Calculated properties

According to DFT (r2SCAN), ordered CdMnSe0.5Te1.5 [P3m1] (on the lattice of Cd2Zn2SeTe3) has a magnetization M of 1.25 Bohr magnetons per atom. At the PET-OMAD-S (machine-learned potential) level, W13Ta3 [Amm2] shows a B0 of 270 GPa. At the TASK level, Pb4CdS3Se2 [I4/mmm] shows a hole eff. mass (directional harmonic avg.) of 0.230 m_e. According to rVV10, C10H6Te2 [P-1] (-3.6% biaxial strain in the (001) plane) has an electron band mass of 1.30 m_e. According to DFT-PBEsol, RhCoRu6 [Pm-3] has a near-Fermi-level density of states (DOS, window half-width ≈ 0.2 eV) of 1.185 states/eV per atom, a near-EF spin polarization of -7.59 % and a maximum site-projected spin moment of 0.939 μB. According to mBEEF, RhCo3Ni2Ga6 [I4/mmm] (on the lattice of RhCo3Ni2Al6) has a near-Fermi-level density of states (DOS, window half-width ≈ 0.4 eV) of 0.315 states/eV per atom and a near-EF spin polarization of 15.14 %. At the vdW-DF3-opt2 level, nevskite (BiSe) [P-3m1] shows a formation enthalpy of -0.32 eV atom⁻¹. Experiment gives it a formation enthalpy of -44 kJ/mol (298.15 K, solution calorimetry). According to DFT (r2SCAN), ZnNaRbO2 [C2/c] has a volume per atom of 15.7 Å³/atom. At the DFT-PBEsol level, Al4GaBP6 [P3m1] shows a c13 of 50.06 GPa, a c33 of 197.2 GPa, a c44 of 44.01 GPa, a Poisson's ratio (Voigt–Reuss–Hill average) of 0.272, a HV (empirical estimate) of 7.460 GPa and a longitudinal sound velocity vl (polycrystalline) of 7.594 km/s. According to hybrid DFT (HSE06), Ba2NaO6At [Fm-3m] (-1.2% uniaxial strain along [001]) has a volume per atom of 15.2 Å³/atom. According to PBEsol+DMFT, V3NP [I4/mcm] (on the lattice of Cr3NP) has a largest lasting magnetic moment of any d shell in the paramagnetic regime of 0.368 μB, an instantaneous d-shell moment (maximum over sites) of 1.869 μB and a mass enhancement factor of 1.343. At the WC level, K5H4Br [R-3m] shows a strong-absorption onset (α = 10 μm⁻¹) of 3.551 eV, a reflectivity at 589 nm of 8.067 %, a RI at 589 nm of 1.793, a k (589 nm) of 0.000, a RI at 193 nm of 1.505 and a k (193 nm) of 0.595.